First-principles data

compound, case, method, remark, result
non-crystalline HfO2 with 6.7 surface OH groups per square nanometer, "tetrakis(dimethylamido)hafnium adsorbed on a full inhibitor layer of pivalic acid (bound by tBuCOOH + OH* → C5H9O2* + H2O; 3.3 per nm²), 1.19 nm² surface unit cell", transition-state theory on ωB97M-V//r2SCAN+rVV10, not checked against measurements; one patch of a glass that a learned potential made; with estimated vibrations, "log10[k_des,mol (s⁻¹)] at 150 °C 11.8"
Cu2O(100) with 5.6 bridging OH per nm² (a model of copper's native oxide), "bis(ethylcyclopentadienyl)ruthenium adsorbed on a full inhibitor layer of acetylacetone (enol) (bound by Hacac + OH* → C5H7O2* + H2O; 2.8 per nm²), 1.43 nm² cell", transition-state theory on r2SCAN+rVV10, not checked against measurements; with estimated vibrations, "log10[k_des,mol (s⁻¹)] at 150 °C 11.9"
"amorphous Si3N4 with 4.3 NH2 and 4.3 NH per nm², carrying the product of Ru(dmbd)(CO)3 → Ru(dmbd)(CO)2* + CO", "H2 adsorbed, 1.16 nm² surface unit cell", transition-state theory on HSE06-D3(BJ)//r2SCAN+rVV10, not checked against measurements; one patch of a glass that a learned potential made; the slab has a lower form, "log10[k_des,mol (s⁻¹)] at 350 °C 13.1; log10[k_des,mol (s⁻¹)] at 450 °C 13.0"
non-crystalline Al2O3 with 7.2 surface OH groups per square nanometer, "tricarbonyl(trimethylenemethane)ruthenium adsorbed on a full inhibitor layer of butylphosphonic acid (bound by BuPO3H2 + OH* → PC4H10O3* + H2O; 5.4 per nm²), 1.11 nm² surface unit cell", transition-state theory on optB88-vdW//r2SCAN+rVV10, not checked against measurements; one patch of a glass that a learned potential made; the reference layer relaxed to a lower form; the slab has a lower form; with estimated vibrations, "log10[k_des,mol (s⁻¹)] at 150 °C 10.0; log10[k_des,mol (s⁻¹)] at 250 °C 11.4; log10[k_des,mol (s⁻¹)] at 350 °C 12.4"
non-crystalline SiO2 with 4.1 surface OH groups per square nanometer, "H2 adsorbed on a full inhibitor layer of HCOOH (bound by HCOOH + OH* → CHO2* + H2O; 4.1 per nm²), 1.45 nm² surface unit cell", transition-state theory on rev-vdW-DF2//r2SCAN+rVV10, r2SCAN+rVV10 missed its lab check on layers' densities and losses; one patch of a glass that a learned potential made; the slab has a lower form, "log10[k_des,mol (s⁻¹)] at 150 °C 12.8; log10[k_des,mol (s⁻¹)] at 250 °C 12.8; log10[k_des,mol (s⁻¹)] at 350 °C 12.8; log10[k_des,mol (s⁻¹)] at 450 °C 12.7"
clean Cu(111) surface, "methoxo(methyl)bis(methylcyclopentadienyl)hafnium adsorbed on a full inhibitor layer of butanethiol (bound by BuSH → C4H9S* + ½ H2; 6.1 per nm²), 1.48 nm² surface unit cell", transition-state theory on optB88-vdW//r2SCAN+rVV10, not checked against measurements; with estimated vibrations, "log10[k_des,mol (s⁻¹)] at 150 °C 10.8; log10[k_des,mol (s⁻¹)] at 250 °C 12.4"
clean W(110) surface, "tetrakis(dimethylamido)hafnium adsorbed on a full inhibitor layer of methoxytrimethylsilane (bound by SiMe3(OMe) → SiC4H11O* + ½ H2; 2.7 per nm²), 1.48 nm² surface unit cell", transition-state theory on optB88-vdW//r2SCAN+rVV10, not checked against measurements; with estimated vibrations, "log10[k_des,mol (s⁻¹)] at 150 °C 10.9; log10[k_des,mol (s⁻¹)] at 250 °C 12.5"
2×1-reconstructed Si(100) with both atoms of each dimer terminated by one H apiece, "tetrakis(dimethylamido)hafnium adsorbed on a full inhibitor layer of butylphosphonic acid (bound by BuPO3H2 + H* → PC4H10O3* + H2; 5.1 per nm²), less one molecule per cell,, 1.18 nm² surface unit cell", transition-state theory on HSE06-D3(BJ)//r2SCAN+rVV10, not checked against measurements; with estimated vibrations, "log10[k_des,mol (s⁻¹)] at 150 °C 12.1"
clean Ru(0001) surface, "(benzene)(1,3-cyclohexadiene)ruthenium adsorbed on a full inhibitor layer of butanethiol (bound by BuSH → C4H9S* + ½ H2; 5.7 per nm²), 1.57 nm² surface unit cell", transition-state theory on optB88-vdW//r2SCAN+rVV10, not checked against measurements; with estimated vibrations, "log10[k_des,mol (s⁻¹)] at 150 °C 11.0; log10[k_des,mol (s⁻¹)] at 250 °C 12.4"
bare Mo(110), "tricarbonyl(trimethylenemethane)ruthenium adsorbed on a full inhibitor layer of acetic acid (bound by AcOH → C2H3O* + O* + ½ H2; 3.9 per nm²), 1.54 nm² cell", transition-state theory on optB88-vdW//r2SCAN+rVV10, "not checked against measurements; the inhibitors move aside, over an unknown barrier; with estimated vibrations", "log10[k_des,mol (s⁻¹)] at 150 °C 11.4; log10[k_des,mol (s⁻¹)] at 250 °C 12.6"
2×1-reconstructed Ge(100) with both atoms of each dimer terminated by one H apiece, "SiH3Cl adsorbed, 1.28 nm² surface unit cell", transition-state theory on ωB97M-V//r2SCAN+rVV10, not checked against measurements, "log10[k_des,mol (s⁻¹)] at 150 °C 12.3; log10[k_des,mol (s⁻¹)] at 250 °C 12.9"
"native oxide of Co metal (wurtzite CoO(0001) model, 5.7 bridging OH groups per nm²)", "full inhibitor layer of pyridine (bound by pyridine → pyridine*), 1.40 nm² surface unit cell, packing density 2.8 molecules/nm²", transition-state theory on optB88-vdW//r2SCAN+rVV10, r2SCAN+rVV10 missed its lab check on layers' densities and losses; this layer may not form; this method nearly closes the oxide's gap, "log10[k_des,mol (s⁻¹)] at 150 °C -1.8; log10[k_des,mol (s⁻¹)] at 250 °C 1.8; log10[k_des,mol (s⁻¹)] at 350 °C 4.2; log10[k_des,mol (s⁻¹)] at 450 °C 5.9"
clean TiN(100), "tetrakis(dimethylamido)hafnium adsorbed on a full inhibitor layer of aniline (bound by aniline → C6H6N* + ½ H2; 4.5 per nm²), 1.78 nm² surface unit cell", transition-state theory on optB88-vdW//r2SCAN+rVV10, not checked against measurements; its electronic state is in doubt; with estimated vibrations, "log10[k_des,mol (s⁻¹)] at 150 °C 10.1; log10[k_des,mol (s⁻¹)] at 250 °C 11.9; log10[k_des,mol (s⁻¹)] at 350 °C 13.0"
H-terminated 4H-SiC(0001) (one H per surface Si atom), "bis(cyclopentadienyl)ruthenium adsorbed, 0.98 nm² surface unit cell", transition-state theory on optB88-vdW//r2SCAN+rVV10, not checked against measurements; on the hexagonally stacked one of this polytype's two terraces, "log10[k_des,mol (s⁻¹)] at 150 °C 11.1; log10[k_des,mol (s⁻¹)] at 250 °C 12.1; log10[k_des,mol (s⁻¹)] at 350 °C 12.7; log10[k_des,mol (s⁻¹)] at 450 °C 13.1"
amorphous Ta2O5 with 4.7 OH per nm², "bis(ethylcyclopentadienyl)ruthenium adsorbed on a full inhibitor layer of ethanol (bound by EtOH + OH* → C2H5O* + H2O; 4.7 per nm²), 1.27 nm² cell", transition-state theory on HSE06-D3(BJ)//r2SCAN+rVV10, not checked against measurements; one patch of a glass that a learned potential made; the slab has a lower form; with estimated vibrations, "log10[k_des,mol (s⁻¹)] at 150 °C 11.3; log10[k_des,mol (s⁻¹)] at 250 °C 12.7"
H-terminated Si0.5Ge0.5(100)-(2×1) (one H per dimer atom), "PH3 adsorbed, 1.22 nm² surface unit cell", transition-state theory on rev-vdW-DF2//r2SCAN+rVV10, not checked against measurements; one random arrangement of the alloy, "log10[k_des,mol (s⁻¹)] at 150 °C 12.9"